Calculated properties

Cs<sub>2</sub>F<sub>6</sub>FeTl (Fm-3m, No. 225) | r2SCAN+U | volume 19.6 Å³ per atom
nickel(II) metavanadate (C2/m, No. 12) | r2SCAN+U (remark: the magnetic order is undecided) | largest atomic moment 1.69 μB | magnetisation 0.00 T | lead of parallel spins over the best other order 0.0 meV per magnetic atom
Cl<sub>3</sub>Nd<sub>5</sub>O<sub>10</sub>Te<sub>2</sub> (C2/m, No. 12) | r2SCAN+rVV10 | volume 18.1 Å³ per atom
AgIn5Te8 (P-42m), gap: HSE06, wavelength: 589, thickness: 500 | r2SCAN+rVV10 with independent particles and HSE06's gap, where absorption reaches 1 per μm | photon energy at which absorption reaches 1 per μm 1.19 eV
CaGd<sub>2</sub>Te<sub>4</sub> (P2/m, No. 10) | r2SCAN+rVV10 | volume 34.7 Å³ per atom
In<sub>2</sub>Te<sub>6</sub>Zn<sub>3</sub> (R3, No. 146) | r2SCAN | lattice thermal conductivity in its best direction at 300 K by the Boltzmann equation in r2SCAN 3.07 W/(m K)
In3SiO6 (R-3) | r2SCAN | bulk modulus 166 GPa
F<sub>6</sub>MgNiRb (Imma, No. 74) | r2SCAN+U | net moment 0.00 μB per atom
(001)-oriented CCoLa<sub>2</sub> surface (Immm, No. 71) | r2SCAN | work function 2.95 eV
RbZnCl3 (Cmc21) | HSE06 | calculated least direct gap 5.85 eV | calculated band gap with spin-orbit coupling 5.83 eV
AlCa<sub>2</sub>N<sub>3</sub>Sr (P2<sub>1</sub>/c, No. 14) | r2SCAN | electronic permittivity 5.38 | lowest optical vibration at Γ 75 cm⁻¹ | highest vibration at Γ, with the longitudinal shift 709 cm⁻¹ | lowest polar vibration 75 cm⁻¹ | static birefringence 0.262
La2O2(SO4) (C2/c) | HSE06 | calculated least direct gap 7.00 eV [observed: band gap 5.3 eV (monoclinic)]
AgAlSe<sub>4</sub>Zn<sub>2</sub> (I-42m, No. 121) | TASK | calculated excess of the least direct gap over the band gap in TASK 0.00 eV
A-site-ordered spinel Cr<sub>4</sub>InLiS<sub>8</sub> | r2SCAN | free path beyond which half of the heat is carried at 300 K by the Boltzmann equation in r2SCAN 151.4 nm | share of the heat-carrying phonons' scattering that is by four-phonon collisions at 300 K by the Boltzmann equation in r2SCAN 4.1 % | rise in the lattice thermal conductivity in r2SCAN at 300 K with one isotope of each element 1.1 %
HoPt (Pnma, No. 62) | r2SCAN | energy of formation -1.42 eV per atom [observed: formation enthalpy -243.5 kJ/mol (298 K, high temperature calorimetry)]
BeSe<sub>5</sub>Y<sub>6</sub> (C2/m, No. 12) | phonons alone in r2SCAN, at 300 K | mean free path of electrons at 300 K in r2SCAN 8.0 nm